DFT results

Q: What does MACE-MPA-0 (machine-learned potential) give for a neutral Al vacancy in Ti4Fe5Al in P4/mmm (40-atom cell, from the pure elements)?
A: The formation enthalpy is 3.5 eV.

Q: What does r2SCAN meta-GGA give for a (1 0 0) slab of CdAg2SiS4 in I-42m (13.8-Å-thick slab)?
A: The nearest-neighbor distance averaged over all atoms is 2.258 angstrom, the separation of the film's two opposite outermost atomic planes is 14.08 angstrom and the shortest interatomic distance is 2.079 angstrom.

Q: What does HSE06 hybrid DFT give for a (11-20) slab of In5N2As2Sb in R3m (4.0-Å-thick slab)?
A: The electron affinity is 3.5 eV.

Q: What does r2SCAN meta-GGA give for a (0 1 0) slab of monoclinic europium(II) iodide (8.1-Å-thick slab)?
A: The total magnetic moment per atom is 2.3 μB per atom.